DFT results

Formula & Space group & Theory & Heat of formation [eV atom⁻¹] \\
\hline
CsThTa$_{2}$N$_{5}$ & P4/mmm & r²SCAN & -1.28 \\